Ruddlesden-Popper SrLa<sub>2</sub>Al<sub>2</sub>O<sub>7</sub> [I4/mmm] | PBEsol | formation energy: -3.30 eV per atom